With DFT-PBEsol, we obtain for TiNbO4 (#31) (under biaxial strain of -2.4% in the (100) plane) a volume of 11 Å³/atom.

With SevenNet-l3i5+D3(BJ) (machine-learned potential), we obtain for stannite Ag2ZnSnS4 a volume of 23 Å³/atom.

Calculations on Cd6ZnS7 (#119) with DFT (LDA) yield a volume of 23 Å³/atom.

Calculations on Bi2TiAlO6 (#225) with DFT (LDA) yield a volume of 11 Å³/atom.